Computed values

At the DFT-HSE06 level, ordered Hf0.5Zr0.5Si2C3 [Cm, No. 8] shows a Debye characteristic temperature from elastic data of 551.3 K.
According to DFT-PBEsol, a neutral vacancy on the Rh sublattice (V_Rh) in Li2CuRhO4 [P2/m, No. 10] (supercell of 32 atoms) (remark: doubtful: the cell isn't fully relaxed) has a near-Fermi-level density of states (DOS, window half-width ≈ 0.4 eV) of 0.474 states/eV per atom, a spin polarization near the Fermi level of -7.80 %, a total spin magnetic moment of the cell of 2.906 μ_B and a largest atomic spin magnetic moment of 0.496 μ_B.
According to DFT-r2SCAN, a neutral vacancy on the F sublattice (V_F) in Cs2RbFeF6 [Fm-3m, No. 225] (30-atom supercell, referenced to the pure elements) has a formation energy E_f of 4.93 eV.
At the rMS-RPBEl level, N at the O position (N_O) in Li8PtO6 [R-3, No. 148] (16.7% N doping) shows a total spin magnetic moment of the cell of 1 μ_B and a largest atomic spin magnetic moment of 0.478 μ_B.
According to r2SCAN+rVV10+SOC, ordered HfIn0.5Al0.5 [P4/mmm, No. 123] has a near-Fermi-level density of states (DOS, window half-width ≈ 0.4 eV) of 0.601 states/eV per atom.
At the PBEsol+DMFT level, HgCoC4N4Se4 [P1, No. 1] shows a maximum PM-phase persistent d-shell moment of 2.745 μ_B and a maximum short-time (τ = 0) d-shell moment of 2.808 μ_B.
At the HISS level, neutral interstitial Sn (Sn_i) in La5Ir2Sn [Fmmm, No. 69] (supercell of 32 atoms) shows a near-Fermi-level density of states (DOS, window half-width ≈ 0.4 eV) of 0.636 states/eV per atom.
At the r2SCAN+D3(BJ)-ATM level, a two-dimensional structure of AsS2 [C2, No. 5] (layer count 3) shows a direction-averaged hole mass mh (harmonic mean) of 0.509 m_0.
According to DFT-r2SCAN, a neutral Bi-on-Mn antisite in RaMn2Bi2 [I4/mmm] (25-atom cell, from the pure elements) (remark: doubtful: it includes the strain energy of another functional's geometry) has a formation energy E_f of 2.34 eV.
At the DFT-HSE06 level, a neutral vacancy on the Ti sublattice (V_Ti) (site 3 of 3) in Ti5Cu3 [P4/mmm, No. 123] (supercell of 32 atoms) shows a near-Fermi-level density of states (DOS, window half-width ≈ 0.4 eV) of 0.786 states/eV per atom.
According to SevenNet-0 (machine-learned potential), Cd at the Al position (Cd_Al) (14-fold site) in ScTiNi4Al2 [P4/mmm, No. 123] (site fraction 1/8) has a substitution energy of 0.94 eV.
According to DFT-PBEsol, WCr2 [P63/mmc, No. 194] has a formation enthalpy of 0.07 eV/atom.
According to DFT-HSE06, Y substituting for Lu in Lu2MoO6 [I-42m] (1 in 8) has a length of lattice vector a of 4.027 Å, a unit-cell parameter c of 15.15 Å, a mean distance between the dopant and its 6 nearest neighbours of 2.274 Å and an atomic volume change ΔΩ/Ω0 of 0.513 %.
At the TPSS level, ordered SrPt4Sb2.5P3.5 [P1, No. 1] (remark: doubtful: it includes the strain energy of another functional's geometry) shows a formation enthalpy of -0.60 eV/atom.
According to DFT-HSE06, a neutral O interstitial in Nb2PtSi2 [C2/m] (30-atom cell, from the pure elements) (remark: doubtful: it includes the strain energy of another functional's geometry) has a formation energy E_f of -1.30 eV.
According to r2SCAN+SOC, MgSc4AgZn2 [R-3m] (remark: doubtful: it includes the strain energy of another functional's geometry) has a formation enthalpy of -0.29 eV/atom.
According to HSE06+D3, a two-dimensional structure of ordered MoS0.5Se0.5Te [Cm, No. 8] (layer count 2) has an average nearest-neighbour interatomic distance of 2.507 Å, a vertical distance between the top and bottom atoms of 10.70 Å and a mean interlayer spacing ⟨d⟩ of 6.915 Å.
According to PBEsol+DMFT, Li at the Ti position (Li_Ti) in C15 TiCr2 (site fraction 1/8) has a maximum PM-phase persistent d-shell moment of 0.177 μ_B and a maximum short-time (τ = 0) d-shell moment of 2.006 μ_B.
According to DFT-r2SCAN, a neutral Ga-on-Cu antisite (4-fold site) in YCu2Ga2 [P4/nmm] (30-atom cell) has an average outward displacement of the defect's nearest neighbors of 0.091 Å and a maximum host-atom displacement Δr_max of 0.093 Å.
At the BLYP level, La4PdPS2 [P2/m] shows a near-Fermi-level density of states (DOS, window half-width ≈ 0.4 eV) of 0.743 states/eV per atom.
At the DFT-PBEsol level, Ta at the vanadium position (Ta_V) in VAu3 [Pmmn, No. 59] (site fraction 1/8) shows a substitution energy of -0.27 eV.
At the DFT-HSE06 level, Na at the Pt position (Na_Pt) in Pt2Al3 [P-3m1, No. 164] (site fraction 1/18) (remark: doubtful) shows a substitution energy of 4.49 eV.
According to DFT (LDA), a two-dimensional structure of SnSSe [C2/c, No. 15] (1 layer thick) (remark: doubtful) has an average electron effective mass of 0.34 m_0.
According to DFT-HSE06, the (010) ordered Hf0.5Zr1.5S3 surface [C2/m, No. 12] (10.7 Å thick) (remark: doubtful: it includes the strain energy of another functional's geometry) has a surface formation energy of 0.68 J m-2.
According to DFT-HSE06, the (110) OsSbTe surface [P21/c, No. 14] (8.9 Å thick) (remark: doubtful: it includes the strain energy of another functional's geometry) has a surface formation energy of 1.64 J m-2.
At the vdW-DF3-opt1 level, the (001) BaSe3 surface [Cmcm, No. 63] (11.7 Å thick) shows an IP of 4.68 eV.
At the DFT-PBEsol level, the (101) PbSnSe2 surface [P4/nmm, No. 129] (8.0 Å thick) shows an average nearest-neighbour interatomic distance of 2.798 Å, a slab thickness between the outermost nuclei of 7.115 Å and a separation of the closest pair of atoms of 2.761 Å.
According to DFT-PBEsol, Ti at the Pu position (Ti_Pu) (6-fold site) in Pu5Os3 [C2/c, No. 15] (site fraction 1/20) has a length of lattice vector a of 11.96 Å, a lattice constant b of 10.59 Å, a unit-cell parameter c of 5.704 Å, a mean distance between the dopant and its 6 nearest neighbours of 2.727 Å and an atomic volume change ΔΩ/Ω0 of -0.856 %.
According to DFT-r2SCAN, ZnCP2 [I-42d, No. 122] has a cell volume per atom of 24.0 Å³ per atom.
At the PBEsol+DMFT level, the (10-10) FeCo4Pt surface [P6/mmm, No. 191] (6.9 Å thick) shows a maximum PM-phase persistent d-shell moment of 2.414 μ_B and a maximum short-time (τ = 0) d-shell moment of 2.699 μ_B.
At the HSE06+D3(BJ) level, a neutral Pt-on-S antisite (site 2 of 8) in PtTiNb2S8 [P3m1] (36-atom cell, from the pure elements) (remark: doubtful: it includes the strain energy of another functional's geometry) shows a formation energy E_f of 2.49 eV.
According to DFT (LDA), a two-dimensional structure of Hf2TaS3Te3 [Cm, No. 8] (layer count 2) has a near-Fermi-level density of states (DOS, window half-width ≈ 0.2 eV) of 0.432 states/eV per atom.